Computed values

r2SCAN predicts that mercury(II) tellurite (P-1, triclinic) has an elastic stiffness constant C11 of 62.1 GPa, an elastic stiffness constant C12 of 29.1 GPa, an elastic stiffness constant C13 of 15.7 GPa, an elastic stiffness constant C22 of 59.7 GPa, an elastic stiffness constant C23 of 13.2 GPa and an elastic stiffness constant C33 of 59.2 GPa.
r2SCAN predicts that MgSrBaTeO6 (F-43m, cubic) has an elastic stiffness constant C11 of 221 GPa, an elastic stiffness constant C12 of 85.2 GPa and an elastic stiffness constant C44 of 101 GPa.
r2SCAN predicts that Bi3Sr5O12 (P-1, triclinic) has an elastic stiffness constant C24 of -11.3 GPa, an elastic stiffness constant C25 of -5.0 GPa, an elastic stiffness constant C26 of 4.6 GPa, an elastic stiffness constant C34 of -3.0 GPa, an elastic stiffness constant C35 of 10.1 GPa and an elastic stiffness constant C36 of 0.2 GPa.
r²SCAN+rVV10 predicts that SnBa2P2 (P21/c, monoclinic) has an elastic stiffness constant C44 of 19.2 GPa, an elastic stiffness constant C55 of 20.9 GPa, an elastic stiffness constant C66 of 30.8 GPa, an elastic stiffness constant C15 of 2.3 GPa, an elastic stiffness constant C25 of -9.7 GPa and an elastic stiffness constant C35 of 13.7 GPa.
r2SCAN predicts that NiHf2GeSi (C2/m, monoclinic) has an elastic stiffness constant C44 of 113 GPa, an elastic stiffness constant C55 of 84.2 GPa, an elastic stiffness constant C66 of 98.8 GPa, an elastic stiffness constant C15 of -11.1 GPa, an elastic stiffness constant C25 of 16.1 GPa and an elastic stiffness constant C35 of 12.7 GPa.
r2SCAN gives RuMo3V2 (I41/amd, tetragonal) an elastic stiffness constant C11 of 407 GPa, an elastic stiffness constant C12 of 218 GPa, an elastic stiffness constant C13 of 156 GPa, an elastic stiffness constant C33 of 462 GPa, an elastic stiffness constant C44 of 95.3 GPa and an elastic stiffness constant C66 of 148 GPa.
r²SCAN+rVV10 gives C12H16Cl4N2O6Pd (P-1, triclinic) an elastic stiffness constant C44 of 4.8 GPa, an elastic stiffness constant C55 of 10.9 GPa, an elastic stiffness constant C66 of 10.5 GPa, an elastic stiffness constant C14 of -6.0 GPa, an elastic stiffness constant C15 of 18.9 GPa and an elastic stiffness constant C16 of -18.0 GPa.
r²SCAN+rVV10 gives AgYSrTe3 (P21/m, monoclinic) an elastic stiffness constant C44 of 20.3 GPa, an elastic stiffness constant C55 of 17.4 GPa, an elastic stiffness constant C66 of 34.8 GPa, an elastic stiffness constant C15 of -4.3 GPa, an elastic stiffness constant C25 of -1.0 GPa and an elastic stiffness constant C35 of 1.6 GPa.
r2SCAN gives CoAl4 (Cmmm) an elastic stiffness constant C11 of 239 GPa, an elastic stiffness constant C12 of 71.3 GPa, an elastic stiffness constant C13 of 56.4 GPa, an elastic stiffness constant C22 of 191 GPa, an elastic stiffness constant C23 of 88.7 GPa and an elastic stiffness constant C33 of 204 GPa.
r2SCAN predicts that Be3ZnO4 (I-42m, tetragonal) has an elastic stiffness constant C11 of 312 GPa, an elastic stiffness constant C12 of 150 GPa, an elastic stiffness constant C13 of 155 GPa, an elastic stiffness constant C33 of 275 GPa, an elastic stiffness constant C44 of 156 GPa and an elastic stiffness constant C66 of 155 GPa.
r2SCAN predicts that BeCdO2 (Pna21, orthorhombic) has an elastic stiffness constant C11 of 202 GPa, an elastic stiffness constant C12 of 129 GPa, an elastic stiffness constant C13 of 87.2 GPa, an elastic stiffness constant C22 of 243 GPa, an elastic stiffness constant C23 of 131 GPa and an elastic stiffness constant C33 of 279 GPa.
r2SCAN predicts that Ag5IrY6 (Cmmm, orthorhombic) has an elastic stiffness constant C44 of 34.8 GPa, an elastic stiffness constant C55 of 32.9 GPa and an elastic stiffness constant C66 of 26.1 GPa.
r²SCAN+rVV10 gives GeSbF5 (P1, triclinic) an elastic stiffness constant C11 of 20.7 GPa, an elastic stiffness constant C12 of 14.1 GPa, an elastic stiffness constant C13 of 14.1 GPa, an elastic stiffness constant C22 of 42.0 GPa, an elastic stiffness constant C23 of 4.8 GPa and an elastic stiffness constant C33 of 25.1 GPa.
r2SCAN gives Mg3Y2Ba (P4/mmm, tetragonal) an elastic stiffness constant C11 of 39.0 GPa, an elastic stiffness constant C12 of 22.8 GPa, an elastic stiffness constant C13 of 26.1 GPa, an elastic stiffness constant C33 of 44.1 GPa, an elastic stiffness constant C44 of 26.5 GPa and an elastic stiffness constant C66 of 34.6 GPa.
r2SCAN predicts that Ba2InTeO6 (Fm-3m) has an elastic stiffness constant C11 of 246 GPa, an elastic stiffness constant C12 of 82.5 GPa and an elastic stiffness constant C44 of 74.8 GPa.
r²SCAN+rVV10 gives lead oxalate (P-1, triclinic) an elastic stiffness constant C24 of 19.9 GPa, an elastic stiffness constant C25 of 0.3 GPa, an elastic stiffness constant C26 of -21.2 GPa, an elastic stiffness constant C34 of 0.1 GPa, an elastic stiffness constant C35 of 6.4 GPa and an elastic stiffness constant C36 of -1.0 GPa.
r2SCAN predicts that Y(SeO3)F (P21/c) has an elastic stiffness constant C46 of -4.9 GPa.
r2SCAN predicts that Bi2Sr2O5 (Pnma, orthorhombic) has an elastic stiffness constant C11 of 62.6 GPa, an elastic stiffness constant C12 of 30.2 GPa, an elastic stiffness constant C13 of 22.0 GPa, an elastic stiffness constant C22 of 141 GPa, an elastic stiffness constant C23 of 36.2 GPa and an elastic stiffness constant C33 of 99.7 GPa.
r²SCAN+rVV10 predicts that Zn2Sn2SbAs3 (C2) has an elastic stiffness constant C11 of 105 GPa, an elastic stiffness constant C12 of 45.7 GPa, an elastic stiffness constant C13 of 32.2 GPa, an elastic stiffness constant C22 of 88.9 GPa, an elastic stiffness constant C23 of 46.4 GPa and an elastic stiffness constant C33 of 102 GPa.
r²SCAN+rVV10 predicts that W3MoTe2Se6 (P-6m2) has an elastic stiffness constant C11 of 184 GPa, an elastic stiffness constant C12 of 39.6 GPa, an elastic stiffness constant C13 of 11.1 GPa, an elastic stiffness constant C33 of 47.6 GPa and an elastic stiffness constant C44 of 16.4 GPa.
r²SCAN+rVV10 gives Mg3Sb2 (R-3c) an elastic stiffness constant C11 of 92.7 GPa, an elastic stiffness constant C12 of 39.1 GPa, an elastic stiffness constant C13 of 16.3 GPa, an elastic stiffness constant C33 of 52.7 GPa, an elastic stiffness constant C44 of 16.5 GPa and an elastic stiffness constant C14 of 3.4 GPa.
r2SCAN gives ZnIrZr2 (P21/m, monoclinic) an elastic stiffness constant C11 of 223 GPa, an elastic stiffness constant C12 of 99.6 GPa, an elastic stiffness constant C13 of 98.9 GPa, an elastic stiffness constant C22 of 234 GPa, an elastic stiffness constant C23 of 122 GPa and an elastic stiffness constant C33 of 154 GPa.
r2SCAN gives GaCuPdMg (F-43m, cubic) an elastic stiffness constant C11 of 138 GPa, an elastic stiffness constant C12 of 110 GPa and an elastic stiffness constant C44 of 68.6 GPa.
r2SCAN predicts that PdLaSi3 (I4mm, tetragonal) has an elastic stiffness constant C11 of 174 GPa, an elastic stiffness constant C12 of 80.0 GPa, an elastic stiffness constant C13 of 78.6 GPa, an elastic stiffness constant C33 of 187 GPa, an elastic stiffness constant C44 of 70.8 GPa and an elastic stiffness constant C66 of 54.5 GPa.
r2SCAN predicts that La8Co3Rh (Cm) has an elastic stiffness constant C46 of 0.3 GPa.
r2SCAN predicts that Pt4Fe5 (I4/mmm, tetragonal) has an elastic stiffness constant C11 of 297 GPa, an elastic stiffness constant C12 of 128 GPa, an elastic stiffness constant C13 of 189 GPa, an elastic stiffness constant C33 of 264 GPa, an elastic stiffness constant C44 of 82.9 GPa and an elastic stiffness constant C66 of 58.7 GPa.
r²SCAN+rVV10 gives C6H3Li2N3O7 (P21, monoclinic) an elastic stiffness constant C11 of 35.2 GPa, an elastic stiffness constant C12 of 11.6 GPa, an elastic stiffness constant C13 of 23.2 GPa, an elastic stiffness constant C22 of 31.7 GPa, an elastic stiffness constant C23 of 9.5 GPa and an elastic stiffness constant C33 of 29.6 GPa.
r2SCAN gives dinickel silicide (Pmmn, orthorhombic) an elastic stiffness constant C11 of 220 GPa, an elastic stiffness constant C12 of 156 GPa, an elastic stiffness constant C13 of 181 GPa, an elastic stiffness constant C22 of 386 GPa, an elastic stiffness constant C23 of 164 GPa and an elastic stiffness constant C33 of 402 GPa.
r2SCAN gives Sc6O5 (C2/m) an elastic stiffness constant C11 of 282 GPa, an elastic stiffness constant C12 of 108 GPa, an elastic stiffness constant C13 of 107 GPa, an elastic stiffness constant C22 of 287 GPa, an elastic stiffness constant C23 of 103 GPa and an elastic stiffness constant C33 of 287 GPa.
r2SCAN predicts that AlAu8Ag2 (C2/m, monoclinic) has an elastic stiffness constant C46 of 2.2 GPa.
r²SCAN+rVV10 gives CrCu2Te4 (I-42m, tetragonal) an elastic stiffness constant C11 of 49.8 GPa, an elastic stiffness constant C12 of 13.1 GPa, an elastic stiffness constant C13 of 19.3 GPa, an elastic stiffness constant C33 of 35.4 GPa, an elastic stiffness constant C44 of 10.0 GPa and an elastic stiffness constant C66 of 16.0 GPa.
r2SCAN gives Na6Cu9(PO4)8 (P-1) an elastic stiffness constant C11 of 136 GPa, an elastic stiffness constant C12 of 39.5 GPa, an elastic stiffness constant C13 of 46.0 GPa, an elastic stiffness constant C22 of 92.7 GPa, an elastic stiffness constant C23 of 45.0 GPa and an elastic stiffness constant C33 of 145 GPa.